DFT results

Q: What does DFT (PBEsol) give for a Bi-on-Rh substitution in RhZnF6 (R-3, #148) (1 of 4 replaced)?
A: The density of states within about 0.4 eV of the Fermi level is 0.486 states/eV per atom, the spin polarisation near the Fermi level is -63.00 %, the net spin moment of the cell is 3.999 μB and the largest spin moment on one atom is 0.711 μB.

Task: estimate the PET-OMat-S (machine-learned potential) result for Pt2Ni3Cu2Al7 (Amm2).
Answer: shear modulus (Hill average) 52.63 GPa, Young's modulus (Hill average) 141.6 GPa, highest zone-centre vibration of the computed cell 338.9 cm⁻¹, Poisson's ratio (Hill average) 0.345, longitudinal speed of sound in a polycrystal 5.297 km/s and transverse speed of sound in a polycrystal 2.577 km/s

Q: What does DFT (PBEsol) give for Sr2IrBiO6 (P-1) (remark: not the ground state)?
A: The volume is 14.1 Å³/atom.

Task: estimate the r2SCAN+rVV10 result for a neutral missing Ni atom (next to 4 Ni and 8 Pt) in PtNi (C2/m, #12) (in the nickel-rich limit, using a cell of 32 atoms) (remark: doubtful: it includes the strain energy of another functional's geometry).
Answer: formation energy 1.49 eV